PBEsol predicts that a neutral missing carbon atom (next to 6 Nb) in niobium tungsten carbide Nb<sub>3</sub>WC<sub>4</sub> (space group Pm-3m) (32-atom simulation cell) has a DOS near E<sub>F</sub> (about ±0.4 eV) of 0.433 states/eV per atom.
r2SCAN gives arsenic on the sulfur site in InTaS<sub>2</sub>Se<sub>2</sub> (space group P2<sub>1</sub>/c) (12.5% As doping) (remark: doubtful: the average over energy may be far from the value at the Fermi level itself, and can even change the other way) a DOS near E<sub>F</sub> (about ±0.4 eV) of 0.245 states/eV per atom.
LDA predicts that Ga6PNAs3Sb (space group Cm) has a DOS near E<sub>F</sub> (about ±0.4 eV) of 0.090 states/eV per atom.
PBE gives the platinum palladium telluride PtPdTe<sub>4</sub> (space group P-3m1) a DOS near E<sub>F</sub> (about ±0.4 eV) of 0.429 states/eV per atom.
vdW-DF-cx gives the calcium palladium phosphide CaPd<sub>2</sub>P<sub>2</sub> (space group I4/mmm) a DOS near E<sub>F</sub> (about ±0.4 eV) of 0.381 states/eV per atom.
LDA predicts that Ag<sub>3</sub>La intermetallic (space group Fm-3m) (remark: doubtful) has a DOS near E<sub>F</sub> (about ±0.4 eV) of 0.536 states/eV per atom.
r2SCAN predicts that CoCuAl<sub>4</sub> intermetallic (space group I422) has a DOS near E<sub>F</sub> (about ±0.4 eV) of 0.450 states/eV per atom.
WC gives Ni<sub>4</sub>As<sub>3</sub>Se<sub>5</sub> (space group R3) a DOS near E<sub>F</sub> (about ±0.4 eV) of 0.526 states/eV per atom.
PBE gives Mn3Fe3Si2 (space group R3m) (remark: doubtful) a DOS near E<sub>F</sub> (about ±0.4 eV) of 0.767 states/eV per atom, a DOS spin polarization near E<sub>F</sub> of 48.50 % and a maximum site-projected spin moment of 2.410 μ_B.
PBEsol predicts that Sn substituting for Al in Li3Al2 (space group R-3m) (under +1% of biaxial strain in the (0001) plane ({111} on the underlying cubic axes), 1 in 14) has a DOS near E<sub>F</sub> (about ±0.4 eV) of 0.181 states/eV per atom.
SCAN gives neutral nitrogen at an interstitial site in LiIn intermetallic (space group Pm-3m) (32-atom simulation cell) a DOS near E<sub>F</sub> (about ±0.4 eV) of 0.283 states/eV per atom.
PBEsol predicts that bismuth on the sulfur site (next to 1 Nb and 2 W) in a sheet of niobium tungsten sulfide NbW<sub>2</sub>S<sub>6</sub> (substituted fraction x = 1/30) has a DOS near E<sub>F</sub> (about ±0.4 eV) of 0.335 states/eV per atom.
r2SCAN gives aluminum on the tin site in ordered Sn<sub>0.375</sub>Si<sub>0.125</sub>Ge<sub>0.5</sub> (space group P-43m) (substituted fraction x = 1/12) (remark: doubtful) a DOS near E<sub>F</sub> (about ±0.4 eV) of 0.120 states/eV per atom.
PBEsol gives Co substituting for Ni (site 1 of 5) in Fe3PtNi8 (space group Pmmm) (3.12% Co) a DOS near E<sub>F</sub> (about ±0.4 eV) of 0.865 states/eV per atom, a DOS spin polarization near E<sub>F</sub> of -53.47 %, a total magnetic moment per cell of 57.47 μ_B and a maximum site-projected spin moment of 2.892 μ_B.
LDA predicts that Zr<sub>2</sub>InC MAX phase (space group P6<sub>3</sub>/mmc) has a DOS near E<sub>F</sub> (about ±0.4 eV) of 0.335 states/eV per atom.
PBEsol predicts that the cadmium tin arsenide CdSnAs<sub>2</sub> (space group R-3m) has a DOS near E<sub>F</sub> (about ±0.4 eV) of 0.507 states/eV per atom.